First-principles data

- ZrBrCl (No. 11): HSE06+D3 (remark: doubtful) mean electron effective mass 0.63 m_e
- K2O6ICl (Pm): DFT (PBEsol) (remark: doubtful) mean electron effective mass 0.70 m_e
- Ge4Se3Te (No. 11): r2SCAN meta-GGA mean electron effective mass 0.26 m_e
- Al2BiSbO8 (No. 65): DFT (PBEsol) mean electron effective mass 0.19 m_e